Simulation summary

Crystal  Space group  System  Theory  Remark  Result
CaAuAs  I41md  -  HSE  -  calculated band gap 0.00 eV
YGaN2  P-4m2  -  GGA-PBEsol  -  lowest optical phonon at the zone centre (negative if imaginary) 161.3 cm⁻¹; mean electronic relative permittivity 7.203; mean lattice thermal conductivity at 300 K 20.37 W/(m K); lattice thermal conductivity across the c axis at 300 K 24.74 W/(m K); lattice thermal conductivity along the c axis at 300 K 11.63 W/(m K); mean lattice thermal conductivity at 300 K with a single isotope of each element 20.57 W/(m K)
AuSbSn  F4̄3m  -  GGA-PBEsol  -  Poisson's ratio (Hill average) 0.430; longitudinal speed of sound in a polycrystal 3.152 km/s; transverse speed of sound in a polycrystal 1.105 km/s; elastic Debye temperature 127.2 K
HgSe₂Te₂Zn₃  R3m  -1% uniaxial strain along [1-100]  r²SCAN  -  energy relative to the unstrained cell 0.483 meV/atom; uniaxial stress, positive in tension -0.561 GPa
NaCa3Zn2  P4mm  -  r²SCAN  -  density of states within about 0.2 eV of the Fermi level 0.655 states/eV per atom
V₂W  P3̄m1  -  PET-MAD-S 1.6 (machine-learned potential)  -  shear modulus (Hill average) 59.51 GPa; Young's modulus (Hill average) 160.6 GPa; elastic constant C11 245.4 GPa; elastic constant C12 135.6 GPa; elastic constant C13 143.3 GPa; elastic constant C33 261.1 GPa
TlSbTe2  R3m  -  GGA-PBEsol  -  lowest optical phonon at the zone centre (negative if imaginary) 47.85 cm⁻¹
AuCu₃O₂  P2  -  GGA-PBEsol  -  transverse speed of sound in a polycrystal 0.804 km/s; elastic Debye temperature 114.5 K
AtClH₈N₂  F4̄3m  at 6 GPa  HSE  -  calculated band gap 5.39 eV
AgSr₂  Pnnm  -  vdW-DF-C09  without LO-TO splitting  highest zone-center phonon frequency 149 cm⁻¹
Cd₂SeTe₂Zn  C222  -  r²SCAN  -  calculated smallest direct gap 0.795 eV
CrMoPt₈  P4/m  -  PET-OMat-S (machine-learned potential)  -  bulk modulus 225 GPa
Cl₄F₂Rb₂Sn  C2/m  -  r2SCAN+SOC  -  volume 26.8 Å³ per atom
HgLi₂Se₄Si  I4̄2m  -  r2SCAN+D3(BJ)-ATM  -  hole mass (harmonic mean over directions) 1.335 m_e
Pt4Pd6LiAu  I4/mmm  -  r²SCAN  -  lowest optical phonon at the zone centre (negative if imaginary) 54.29 cm⁻¹
PtSe₂  R3̄m  at 1 GPa  HSE06+D3(BJ)  without LO-TO splitting  highest zone-center phonon frequency 247 cm⁻¹
Y2Ir2Ga  Immm  -  HSE  -  calculated band gap 0.00 eV
Nb₄SSe₃  P6̄m2  -  HSE  -  lowest optical phonon at the zone centre (negative if imaginary) 90.57 cm⁻¹
Si₂Ta  Fddd  +2.25% shear strain between [100] and [001]  optB88-vdW  -  density of states within about 0.2 eV of the Fermi level 0.271 states/eV per atom
Br₃FHNa₅  Cm  -  GGA-PBEsol  -  calculated smallest direct gap 4.195 eV
211 MAX phase AlCZr₂  -  -  SCAN  -  density of states within about 0.2 eV of the Fermi level 0.302 states/eV per atom
Ca2LaTaSe6  R-3  -  GGA-PBEsol  -  volume 27.9 Å³ per atom
Ag₂In₂Se₃Te₃Zn₂  P1  -  HISS  -  calculated band gap 1.13 eV
BaAgInGa2  Imm2  -  r²SCAN  -  density 6.731 g/cm³; mean distance to the nearest neighbour 2.884 Å; lattice constant a 4.578 Å; lattice constant b 4.595 Å; mean distance from the Ag site to its 5 nearest neighbours 2.765 Å